Calculated properties

1. Rb2HfCl6, (10-11) slab, roughly 12 Å in thickness, a {111} face of the cubic parent, outermost rubidium substituted with thallium: HSE12 electron affinity 2.86 eV
2. TlCl2Br (Cm, monoclinic), atomically thin sheet, 1 monolayer: rVV10 (remark: doubtful) electron affinity 5.71 eV
3. HPbOI(0 1 0) slab (Pnma, orthorhombic), t_film = 4.2 Å: sX-LDA electron affinity 2.86 eV
4. InAl2NAs2(11-20) slab (P3m1, trigonal), t_film = 5.8 Å: r2SCAN+rVV10 electron affinity 4.38 eV
5. GeSSe (Pmm2), sheet, 1 layer: HISS (remark: doubtful) electron affinity 3.54 eV
6. LaZnPO(1 0 1) slab (P4/nmm, tetragonal), t_film = 10.9 Å: AM05 electron affinity 1.59 eV
7. GaAlS3 (Cmc2_1, orthorhombic), atomically thin sheet, 2-layer slab: r2SCAN+D3(BJ) electron affinity 3.72 eV
8. SrMnTeO6(11-20) slab (P312, trigonal), t_film = 7.6 Å: r2SCAN+rVV10 electron affinity 4.79 eV
9. RbGaPH (P3m1), (11-20) surface, 7.9 Å film: r2SCAN+D3(BJ) electron affinity 1.90 eV
10. NiSiSe, (100) slab, ~8 Å thick, outermost Se replaced by Te: optB88-vdW electron affinity 4.50 eV
11. Bi5SbSe3Te6 (Cm, monoclinic), atomically thin sheet, 1 monolayer: r2SCAN+D4 (remark: doubtful) electron affinity 4.63 eV
12. ZrF4, neutral Zr vacancy in a sheet, 40-atom cell: HSEsol electron affinity 9.88 eV
13. Ga4GeSb2Te(1 0 0) slab (I-42m, tetragonal), t_film = 12.1 Å: HISS electron affinity 3.72 eV
14. OsBiSe(0 1 0) slab (P2_1/c, monoclinic), t_film = 12.8 Å: rev-vdW-DF2 electron affinity 4.50 eV
15. RbSnInCl6(11-20) slab (P312, trigonal), t_film = 7.0 Å: PBEsol electron affinity 3.42 eV
16. CsInBr2(0 0 1) slab (C2/c, monoclinic), t_film = 10.0 Å: sX-LDA electron affinity 2.21 eV
17. HfZrSSe3 (Cm, monoclinic), atomically thin sheet, 3-layer slab: rev-vdW-DF2 electron affinity 5.42 eV
18. HgGeSe (P3m1), (11-20) surface, 3.9 Å film: WC electron affinity 3.84 eV
19. U4O8BrCl3, atomically thin sheet: HSE06 (remark: doubtful) electron affinity 5.11 eV
20. MgBeSe2 (Cm), (010) surface, 9.6 Å film: PBEsol electron affinity 3.37 eV
21. ScAg2InO4 (P-3m1), (10-10) surface, 14.0 Å film: r²SCAN electron affinity 4.46 eV
22. Na5BrI4(1 0 0) slab (I4/mmm, tetragonal), t_film = 9.0 Å: PBEsol electron affinity 2.42 eV
23. AgAlSe2(10-10) slab (R-3m, rhombohedral), t_film = 6.4 Å: TASK electron affinity 4.07 eV
24. MgSbSe2Br, (110) slab, thickness: approx. 11 Å, indexing: ordered cell, substitution: I for outermost Br: r²SCAN electron affinity 4.18 eV